First-principles data

1. hexagonal La2O3 (space group P-3m1), substitutional silicon on the lanthanum site, charge-state-specific ground-state geometry: DFT (r2SCAN) (remark: not checked against measurements) algebraically smallest eigenvalue of P_ij, the elastic dipole tensor, in the +1 charge state with E_F at the valence-band edge (positive if the crystal expands) -11.6 eV, middle eigenvalue of the elastic dipole tensor, charge state +1, E_F at the valence band maximum (positive for lattice expansion) -11.6 eV, maximum eigenvalue of the elastic dipole tensor P_ij for q = +1 and E_F = E_VBM (positive = expansive) 4.3 eV
2. gas-phase reaction AlMe2(NEtMe) → AlMe(NEtMe) + Me: PBE0-D3(BJ) (remark: not checked against measurements) ΔH_diss(298 K) of the bond 335.2 kJ mol⁻¹, ΔS_rxn at 298 K and 1 bar 152 J/(mol K)
3. gas-phase reaction Bi(OEt)3 + H2O → Bi(OH)(OEt)2 + EtOH: PBE0-D3(BJ) modulus of the imaginary harmonic frequency of the transition structure 690 cm-1, breaking O-H bond length in the transition state 1.290 Å, breaking Bi-O bond length in the transition state 2.290 Å, r‡(O···H), forming 1.136 Å, r‡(Bi···O), forming 2.298 Å
4. the gas-phase oxidative addition RhCl(PF3) + NH3 → RhH(NH2)Cl(PF3): r²SCAN-D4//ωB97X-D3(BJ) (remark: the same calculation in ωB97M-V missed its lab check on transition metals' reaction enthalpies; a species has a lower, rearranged form) 298 K reaction enthalpy -76.2 kJ mol⁻¹
5. CCH2CH2CCCH2CHC* → CCH2CH2C* + CCH2CHC* on Ir(211): RPBE//rev-vdW-DF2 (remark: not checked against measurements) ΔE_rxn (species adsorbed separately) 0.00 eV
6. alpha-quartz SiO2 (space group P3221), F on O's site next to a vacancy of Si, charge -1: DFT (r2SCAN) (remark: such values missed their lab check; the frozen core may make Si's shifts 10 to 20% too large) defect-induced change in the 2p binding energy of one silicon atom 2.7 Å from the center of the defect (initial-state model, relative to the perfect crystal) -1.63 eV, defect-induced change in the 2p binding energy of one silicon atom 2.8 Å from the center of the defect (initial-state model, relative to the perfect crystal) -0.50 eV, Si 2p binding energy shift from the defect-free crystal in the initial-state approximation, for one atom 3.6 Å from the defect centre (lower value of 2 site types at this distance) -1.07 eV, Si 2p BE(defective) − BE(pristine), initial state only, single atom, higher-valued of 2 kinds of site at 3.6 Å from the defect centre -0.13 eV, defect-induced change in the 2p binding energy of one silicon atom 3.7 Å from the center of the defect (initial-state model, relative to the perfect crystal) -1.07 eV
7. amorphous 2:1:2 indium-gallium-zinc oxide, O atom (bonded to 2 In and 2 Ga at 1.88 to 2.56 Å), quenched sample no. 1, free of defects: HSE06 on r²SCAN geometries (remark: such values missed their lab check; a learned potential made the glass) ¹⁷O QCC (C_Q) 4.38 MHz
8. the gas-phase reaction Rh(allyl)3 + NH3 → Rh(allyl)2(NH2) + propene: r²SCAN-D4//PBE0-D3(BJ) (remark: not checked against measurements; the barrier from the reactants' complex may be much higher) apparent enthalpy barrier of the single step at 298 K, relative to infinitely separated reactants 130.2 kJ mol⁻¹
9. clean Cu(111) single-crystal surface, ordered monolayer of the sulfonic acid C18H38O3S (R-SO3H → RSO3* + ½ H2, R = octadecyl), 5.21 molecules/nm², 2 per cell: BEEF-vdW on rev-vdW-DF2 geometries (remark: not checked against measurements) monolayer formation energy per molecule from the uncoated substrate and the vapor (negative values favorable) -1.47 eV, work function of the bare surface 4.99 eV
10. the reaction CH2* → CH* + H* on Al/Rh-terminated RhAl(110): r²SCAN+rVV10//rev-vdW-DF2 (remark: the same calculation in rev-vdW-DF2 missed its lab check) activation energy from the adsorbed reactant 0.70 eV
11. β2 phase of the otherwise clean GaAs(001)-(2×4) surface, reaction Cl* + H* → HCl(g) (recombinative desorption) at a threefold atom at the trench's edge and the dimer atom that it bears (Ga-Cl and As-H), 2.55 nm² simulation cell: transition-state theory on ωB97M-V//r²SCAN+rVV10 (remark: r2SCAN+rVV10 missed its lab check on barriers; the products lie above the transition state) log10 of the rate constant in s⁻¹ at 400 °C 2.0, log10 of the rate constant in s⁻¹ at 550 °C 4.0, log10 of the rate constant in s⁻¹ at 700 °C 5.4
12. clean (100)-oriented TiN surface, Cl atom (in Cl2Hf; bonded to Hf, and to Ti of the surface; one of 2 alike) of the adsorbed product of the step HfCl3* → HfCl2* + Cl* (earlier: HfCl4 dissociates at its bond to Cl), coverage 0.86 × 10¹⁴ cm⁻²: PBEsol ΔSCF on r²SCAN+rVV10 geometries (remark: its lab check passed, but had no case like this; the product may have lower forms) E_B(Cl 2p3/2) (E_F = 0, calibrated to one experimental line) 199.58 eV